With ωB97M-V//ωB97X-D3(BJ), we obtain for the gas-phase dissociation MoMeCl⁺ → MoMe⁺ + Cl (remark: not checked against measurements) a ΔE_diss(0 K) of 3.28 eV.